DFT results

Calculations on a (100) slab of In2NP (film thickness ~8 Å, plane indexed on the ordered lattice, Sb replacing the outermost P atoms) with DFT (PBEsol) yield a mean distance to the nearest neighbour of 2.236 Å, a height between the outermost atoms of 7.490 Å and a distance from a replaced site to the nearest atom of the rest of the film of 2.759 Å.

With HSE06@PBE, we obtain for wurtzite boron nitride(10-10) surface (13.2 Å thick) an electron affinity of 1.99 eV. When BN (cubic, F-43m) is measured, the electron affinity is -0.3 eV.

Calculations on a neutral Te antisite on the Zn site (Te(Zn)) (site 2 of 2) in MgZnTe2 in R3m (32-atom supercell, elemental reference states) with DFT (r2SCAN) yield a defect formation energy of 2.74 eV.

Calculations on Zr4Co4Bi3Sb in P-43m with DFT-LDA (remark: doubtful: it includes the strain energy of another functional's geometry) yield an energy of mixing from ZrCoBi and ZrCoSb in the F-43m structure of 2.091 meV/atom.